{"formula": "Zr2TiPtSe8", "sg": "P2/m, No. 10", "xc": "r2SCAN+D3(BJ)", "average volume per atom [Å³/atom]": 23.6}
{"formula": "Hf8W", "sg": "I4/mmm, No. 139", "xc": "PBEsol", "heat of formation [eV/atom]": 0.14}
{"formula": "BiSb5Te9", "sg": "P3m1", "xc": "PET-OMAD-S+D3(BJ) (machine-learned potential)", "heat of formation [eV/atom]": -0.14}
{"formula": "Sr2Mn4GaSi3", "sg": "Amm2", "xc": "PET-OMat-S (machine-learned potential)", "K_0 [GPa]": 50}